crystal; theory; remark; E_form [eV atom⁻¹]
amorphous (SiO2)0.778(Sc2O3)0.111(TiO2)0.111; r2SCAN meta-GGA; a learned potential made the glass; -3.064
amorphous (Al2O3)0.456(SiO2)0.4(Y2O3)0.144; r2SCAN meta-GGA; a learned potential made the glass; -3.192